crystal; symmetry; system; method; calculated smallest direct gap [eV]; measured
Mg2SiO4; Fd-3m; -3% uniaxial strain along [111]; DFT (LDA); 5.321; unstrained Mg2SiO4 (forsterite, olivine, Pnma): band gap 8.8 eV (approximate)
monoclinic HfLiCsBr4Cl2; C2; -; HSE03; 4.482; -
double perovskite NbLa2LiO6; -; -0.5% (001) biaxial strain; DFT-HSE06; 5.174; -
rhombohedral SbInF6; R-3; -; M06; 5.448; -